Computed values

1. wurtzite GaN in P63mc, F on N's site next to Mn on Ga's site, charge +1, spin 5/2, about Cs symmetry, nucleus: Ga with 4 N at 1.90 to 1.97 Å, 3.2 Å from the atom with the most spin, mean of 2 alike: DD-PBE0 on HSE06 geometries (remark: the sign means little, as η is near 1) nuclear quadrupole coupling constant (NQCC) of gallium-69 11.5 MHz
2. β-gallium oxide, Ca-Si pair (Ca<sub>Ga</sub>–Si<sub>Ga</sub>), charge +1, spin 1/2, on the Ga site with 4 O at a mean 1.84 Å and the Ga site with 6 O at a mean 2.00 Å, about C1 symmetry, nucleus: Ga with 4 O at 1.81 to 1.91 Å, 1.91 Å from the atom with the most spin: DD-PBE0 on HSE06 geometries nuclear quadrupole coupling constant (NQCC) of gallium-69 38.4 MHz, net spin within the atom's Voronoi cell -0.005 electrons